| compound | symmetry | case | functional | result |
|---|---|---|---|---|
| InSbS2Se | P21/m, No. 11 | two-dimensional (2D) nanosheet, 2-layer stack | HSE06+D3 | mean distance to the nearest neighbour 2.483 Å; height between the outermost atoms 12.19 Å; mean spacing of the layers 6.406 Å |
| dimolybdenum nitride (Mo2N) | Pmmn, No. 59 | (100) surface, 7.2 Å thick film | r²SCAN | mean distance to the nearest neighbour 2.086 Å; distance between the film's outermost nuclei 6.056 Å; shortest distance between two atoms 1.969 Å |
| CaY2As2 | P4/mbm | (100) surface, 3.9 Å film | r²SCAN | mean distance to the nearest neighbour 2.830 Å; distance between the film's outermost nuclei 2.700 Å; shortest distance between two atoms 2.823 Å |
| (10-10) IrCo surface | P-3m1, No. 164 | 4.6 Å thick film | PBEsol | mean distance to the nearest neighbour 2.450 Å; distance between the film's outermost nuclei 2.850 Å; shortest distance between two atoms 2.391 Å |
| (100) NbRhNi surface | Amm2, No. 38 | 5.8 Å thick film | r²SCAN | mean distance to the nearest neighbour 2.555 Å; distance between the film's outermost nuclei 3.783 Å; shortest distance between two atoms 2.519 Å |
| (11-20) CdZn2S3 surface | R3m, No. 160 | 3.9 Å thick film | HSE06 | mean distance to the nearest neighbour 2.292 Å; distance between the film's outermost nuclei 2.600 Å; shortest distance between two atoms 2.258 Å |
| YFe4Ge2 | P42/mnm | (100) surface, 7.1 Å film | PBEsol | mean distance to the nearest neighbour 2.365 Å; distance between the film's outermost nuclei 6.874 Å; shortest distance between two atoms 2.234 Å |
| (11-20) Sr2PdZn surface | R3m, No. 160 | 8.8 Å thick film | r²SCAN | mean distance to the nearest neighbour 2.803 Å; distance between the film's outermost nuclei 6.732 Å; shortest distance between two atoms 2.458 Å |